Computed values

Tb2Ni2O7 (Fd-3m) (temperature: 300, grain: 50) was studied in r2SCAN+U, where its lattice thermal conductivity in its best direction at 300 K by the Boltzmann equation in r2SCAN+U equals 8.76 W/(m K), its mean lattice thermal conductivity with one isotope of each element at 300 K by the Boltzmann equation in r2SCAN+U equals 8.79 W/(m K), its share of the heat-carrying phonons' scattering that is by four-phonon collisions at 300 K by the Boltzmann equation in r2SCAN+U equals 8.2 %, its free path beyond which half of the heat is carried at 300 K by the Boltzmann equation in r2SCAN+U equals 92.9 nm, its lattice thermal conductivity along a at 300 K by the Boltzmann equation in r2SCAN+U equals 8.76 W/(m K) and its lattice thermal conductivity along b at 300 K by the Boltzmann equation in r2SCAN+U equals 8.76 W/(m K). BaMg₆Si₂As₂ (R3̄m, #166) (temperature: 300) was studied in r²SCAN, where its lattice thermal conductivity in its best direction at 300 K by the Boltzmann equation in r2SCAN equals 5.47 W/(m K), its mean lattice thermal conductivity with one isotope of each element at 300 K by the Boltzmann equation in r2SCAN equals 4.78 W/(m K), its share of the heat-carrying phonons' scattering that is by four-phonon collisions at 300 K by the Boltzmann equation in r2SCAN equals 6.6 %, its free path beyond which half of the heat is carried at 300 K by the Boltzmann equation in r2SCAN equals 21.8 nm, its lattice thermal conductivity along a at 300 K by the Boltzmann equation in r2SCAN equals 5.47 W/(m K) and its lattice thermal conductivity along b at 300 K by the Boltzmann equation in r2SCAN equals 5.47 W/(m K). MgSi₃C₂N₂ (Pmn2₁, #31) was studied in r2SCAN, harmonic, where its lowest optical phonon at Γ (negative if imaginary) by r2SCAN equals 248 cm⁻¹, its highest phonon at Γ without the LO shift by r2SCAN equals 947 cm⁻¹, its lowest frequency by r2SCAN among the waves that double the primitive cell (negative if imaginary) equals 142 cm⁻¹, its most imaginary phonon (negative, or 0 if there is none) by r2SCAN equals 0 cm⁻¹, its top of the phonon spectrum by r2SCAN equals 1037 cm⁻¹ and its mean phonon frequency by r2SCAN equals 561 cm⁻¹. Within HSE06, OsB4 (I41/acd) is found to have a calculated least direct gap of 2.89 eV and a density of 9.89 g/cm³.